DFT results

EAM (force field) run on Fe4Ni5 (I4/mmm), (100) surface, 11.3 Å film finished: surface energy γ = 2.00 J m⁻²
HSE06 run on Pb3SSe2 (P2_1/m, no. 11), (100) slab, 14.8-Å-thick slab finished: calculated E_gap = 1.25 eV